Calculated properties

When a manganese dopant on an iron site (MnFe) in tetragonal FeNi5P in P4/mmm, #123 (site fraction 1/4) is calculated with PBEsol, the electronic density of states near the Fermi level (within about 0.4 eV) is 0.624 states/eV per atom, the spin polarization near E_F is -17.15 %, the net magnetic moment of the simulation cell (spin only) is 18.63 μB and the maximum local spin moment is 3.423 μB.
We ran r2SCAN+SOC on orthorhombic Sr2PtCu3Ge4 in C222, #21 and found that its electronic density of states near the Fermi level (within about 0.4 eV) is 0.412 states/eV per atom.
We ran HSE06 on the neutral gold vacancy (VAu) (4-fold site) in tetragonal Sr2Au3Al4Sb in P-4m2, #115 (supercell size: 30 atoms) and found that its electronic density of states near the Fermi level (within about 0.4 eV) is 0.320 states/eV per atom.
When tetragonal BaGa3Si in I4mm, #107 is calculated with LDA, the electronic density of states near the Fermi level (within about 0.4 eV) is 0.277 states/eV per atom.
We ran TM on a neutral Ni interstitial in Hf6NiSe2 in P31m (27-atom cell) and found that its electronic density of states near the Fermi level (within about 0.4 eV) is 0.661 states/eV per atom.
We ran r2SCAN on a neutral Ti vacancy (15-fold site) in Ti10PtSb5 in I422 (32-atom cell) and found that its electronic density of states near the Fermi level (within about 0.4 eV) is 0.895 states/eV per atom.
When orthorhombic MgAg2TeSe4 in Imma, #74 is calculated with optB86b-vdW, the electronic density of states near the Fermi level (within about 0.4 eV) is 0.347 states/eV per atom.
We ran HSE06 on monoclinic ordered Hf0.5Ti2.5VN2 in Pm, #6 and found that its electronic density of states near the Fermi level (within about 0.4 eV) is 0.370 states/eV per atom.
When the neutral iridium vacancy (VIr) in orthorhombic IrWO5 in Amm2, #38 (supercell size: 28 atoms) is calculated with PBEsol, the electronic density of states near the Fermi level (within about 0.4 eV) is 0.272 states/eV per atom.
We ran r2SCAN+D3(BJ) on a neutral rhodium-on-silver antisite defect (RhAg) in rhombohedral Ag2RhCl6 in R-3, #148 (supercell size: 36 atoms) and found that its electronic density of states near the Fermi level (within about 0.4 eV) is 0.606 states/eV per atom.
When a neutral zinc-on-hafnium antisite defect (ZnHf) in tetragonal HfPd5Zn in P4/mmm, #123 (supercell size: 28 atoms) is calculated with BEEF-vdW, the electronic density of states near the Fermi level (within about 0.4 eV) is 0.568 states/eV per atom.
We ran LDA on the neutral germanium vacancy (VGe) (next to 5 Ge, 2 Mo and 3 Ti) in orthorhombic TiMo2Ge6 in C222, #21 (supercell size: 36 atoms) and found that its electronic density of states near the Fermi level (within about 0.4 eV) is 0.427 states/eV per atom.